{"formula": "vanadium-gallium(010) surface", "sg": "Cmmm", "case": "4.2 Å thick", "xc": "r²SCAN+rVV10", "remark": "doubtful: it includes the strain energy of another functional's geometry", "γ_surf [J/m^2]": 2.18}
{"formula": "GaAlAsBi(11-20) surface", "sg": "R3m", "case": "4.3 Å thick", "xc": "PET-OMAD-S (machine-learned potential)", "γ_surf [J/m^2]": 0.39}